Computed values

ScCu2InO4 (C2/m), -2.25% biaxial strain in the (001) plane by PBEsol => d$_{max}$ from O to its first coordination shell 1.804 Å, ε$_⊥$ (normal to the (001) plane) 2.565 %
scandium cadmium tin oxide Sc$_2$Cd$_3$SnO$_8$ (Cm, #8), uniaxial [001] strain of +2% by r2SCAN => d$_{max}$ from O to its first coordination shell 2.361 Å, mean transverse strain ε$_{trans}$ -0.689 %
tin magnesium oxide SnMgO$_2$ (Imma, #74) by rev-vdW-DF2 => d$_{max}$ from O to its first coordination shell 2.229 Å
Pb3ZrSn2O9 (Pmm2) by r2SCAN => d$_{max}$ from O to its first coordination shell 2.198 Å
strontium zirconium ruthenium oxide Sr$_2$ZrRuO$_6$ (C2/m, #12), uniaxial [100] strain of +2% by PBE => d$_{max}$ from O to its first coordination shell 2.105 Å, mean transverse strain ε$_{trans}$ -0.589 %
KTiOSe (Pmm2, #25), +0.75% isotropic strain within the (100) plane by PBEsol => d$_{max}$ from O to its first coordination shell 1.914 Å, ε$_⊥$ (normal to the (100) plane) -0.356 %
rubidium lead oxide Rb$_2$PbO$_3$ (Cmc2$_1$, #36), -2% isotropic strain within the (001) plane by PBE => d$_{max}$ from O to its first coordination shell 2.227 Å, ε$_⊥$ (normal to the (001) plane) 0.799 %
Ta$_2$O$_5$ (tantala) (Pmm2, #25), uniaxial [010] strain of -1.5% by PBEsol => d$_{max}$ from O to its first coordination shell 2.132 Å, mean transverse strain ε$_{trans}$ 0.321 %
karrooite (magnesium dititanate) (Cmcm, #63), -1% isotropic strain within the (100) plane by r2SCAN => d$_{max}$ from O to its first coordination shell 2.170 Å, ε$_⊥$ (normal to the (100) plane) 0.816 %
titanium chromium oxide TiCrO$_4$ (Pmn2$_1$, #31) by PBEsol => d$_{max}$ from O to its first coordination shell 2.006 Å
ordered Mg$_{0.2}$Cd$_{0.8}$O (Cm, #8), uniaxial [010] strain of -1% by PBEsol => d$_{max}$ from O to its first coordination shell 2.193 Å, mean transverse strain ε$_{trans}$ 0.390 %
hafnium tungsten titanium oxide HfWTi$_2$O$_8$ (Cm, #8), uniaxial [010] strain of +1.5% by r2SCAN => d$_{max}$ from O to its first coordination shell 2.297 Å, mean transverse strain ε$_{trans}$ -0.401 %
TiSi$_2$O$_6$ (C222, #21) by PBE => d$_{max}$ from O to its first coordination shell 1.815 Å
ordered FeW$_{0.5}$Mo$_{0.5}$O$_4$ (P2, #3), +0.8% isotropic strain within the (010) plane by PBE => d$_{max}$ from O to its first coordination shell 2.159 Å, ε$_⊥$ (normal to the (010) plane) -0.787 %
titanium ruthenium oxide TiRuO$_4$ (P2$_1$/c, #14), +2% isotropic strain within the (010) plane by PBE => d$_{max}$ from O to its first coordination shell 2.101 Å, ε$_⊥$ (normal to the (010) plane) -1.809 %
Ge$_2$N$_2$O (Cmc2$_1$, #36), +0.5% isotropic strain within the (001) plane by PBEsol => d$_{max}$ from O to its first coordination shell 1.770 Å, ε$_⊥$ (normal to the (001) plane) -0.093 %
ordered Ga$_{1.5}$Al$_{0.5}$O$_3$ (Cm, #8), +2% isotropic strain within the (001) plane by PBE => d$_{max}$ from O to its first coordination shell 2.126 Å, ε$_⊥$ (normal to the (001) plane) -1.051 %
ordered Hf$_{0.5}$Zr$_{0.5}$O$_2$ (Pc, #7), -1% isotropic strain within the (100) plane by LDA => d$_{max}$ from O to its first coordination shell 2.208 Å, ε$_⊥$ (normal to the (100) plane) 0.765 %
ZrO$_2$ (zirconium dioxide) (Pca2$_1$, #29), uniaxial [001] strain of -1.2% by PBEsol => d$_{max}$ from O to its first coordination shell 2.245 Å, mean transverse strain ε$_{trans}$ 0.282 %
ordered Mg$_{0.5}$Zn$_{0.5}$O (Cm, #8), -3% isotropic strain within the (001) plane by PBEsol => d$_{max}$ from O to its first coordination shell 1.971 Å, ε$_⊥$ (normal to the (001) plane) 3.037 %
rhombohedral BiAlO$_3$, uniaxial [0001] strain of +2.4% by PBEsol (remark: doubtful) => d$_{max}$ from O to its first coordination shell 1.991 Å
Mg3HgO4 (Cmmm), -0.75% biaxial strain in the (100) plane by PBE => d$_{max}$ from O to its first coordination shell 2.393 Å, ε$_⊥$ (normal to the (100) plane) 0.618 %
γ-tellurium dioxide, +2% isotropic strain within the (100) plane by PBE => d$_{max}$ from O to its first coordination shell 2.109 Å, ε$_⊥$ (normal to the (100) plane) -0.245 %
Ag2GeO2 (C2/c), +1% uniaxial strain along [001] by PBEsol => d$_{max}$ from O to its first coordination shell 2.218 Å, mean transverse strain ε$_{trans}$ -0.174 %